RuPtO4 (Cmmm), +1.2% biaxial strain in the (001) plane; MS1; D(E) averaged from about 0.2 eV below to about 0.2 eV above E_F 0.551 states/eV per atom; strain energy 3.584 meV/atom; average in-plane stress (σ_xx + σ_yy)/2 (tensile > 0) 4.878 GPa
Y2AlC (R-3m, #166); r2SCAN; D(E) averaged from about 0.2 eV below to about 0.2 eV above E_F 0.624 states/eV per atom; Fermi-surface average of v_F 3.360 10⁵ m/s
Ni3Zn3Si (R-3m, #166); r2SCAN+rVV10 (remark: doubtful); D(E) averaged from about 0.2 eV below to about 0.2 eV above E_F 0.468 states/eV per atom
TiV2CN2 (I4mm, #107); r2SCAN+SOC; D(E) averaged from about 0.2 eV below to about 0.2 eV above E_F 0.522 states/eV per atom
CdZnPb2Bi4 (I-4); r2SCAN+SOC; D(E) averaged from about 0.2 eV below to about 0.2 eV above E_F 0.186 states/eV per atom
Ta2RuV2N5 (P3m1, #156); HSE06; D(E) averaged from about 0.2 eV below to about 0.2 eV above E_F 0.194 states/eV per atom
Cu3PSe4 (P-43m, #215); MGGAC; D(E) averaged from about 0.2 eV below to about 0.2 eV above E_F 0.270 states/eV per atom
Ge2SSe2Te (P3m1, #156), constrained to the Zr2SSe2Te lattice; rVV10; D(E) averaged from about 0.2 eV below to about 0.2 eV above E_F 0.616 states/eV per atom